Calculated properties

cadmium silicon diphosphide (CdSiP2) (space group R3m, rhombohedral), (11-20) surface, t_film = 5.9 Å
functional: GGA-PBEsol
surface energy σ: 0.47 J/m²